{"compound": "WMn3Al4Si4", "space_group": "P4/nmm", "method": "PBEsol", "PBEsol orientation-averaged coefficient of linear thermal expansion α at 300 K in the full quasiharmonic approximation [10⁻⁶/K]": 8.6, "proportion of the positive thermal expansion contribution cancelled by negative-Grüneisen phonons at 300 K in PBEsol [%]": 0.00}